DFT results

| compound | symmetry | case | theory | cell volume per atom [Å3/atom] |
|---|---|---|---|---|
| Si3 Sn1 | P3m1 | - | PBEsol | 23.4 |
| Mo1 Se1 Te1 | P-6m2 | - | PBE+D3(BJ) | 21.8 |
| K2 Nb1 O6 Ta1 | Pmm2 | superlattice with 2/2 periodicity | PBE | 13.2 |
| Ga1 Si1 Sr1 | Pmna | superlattice with 2/2 periodicity | PET-OMat-S (machine-learned potential) | 24.1 |